Simulation summary

- C<sub>4</sub>H<sub>10</sub>BClN<sub>2</sub>O [P-1]: r2SCAN+rVV10 modulus of elasticity in shear 6.9 GPa, Young's modulus of elasticity 17.4 GPa, Poisson's coefficient ν 0.26, ρ 1.37 g/cc, bulk modulus −V(∂P/∂V) 10.5 GPa, universal anisotropy index (5G_V/G<sub>R</sub> + K<sub>V</sub>/K<sub>R</sub> − 6) 3.3